formula; symmetry; case; functional; electronic density of states near the Fermi level (within about 0.2 eV) [states/eV per atom]; degree of spin polarisation around EF [%]; highest spin magnetic moment among all atomic sites [Bohr magnetons]; strain-induced change in total energy [meV per atom]; longitudinal stress in uniaxial tension (+) or compression (−) [GPa]
Co5Pd3; P-6m2; under uniaxial strain of +0.5% in the [0001] direction; GGA-PBE; 1.086; -57.32; 1.855; 0.253; 1.289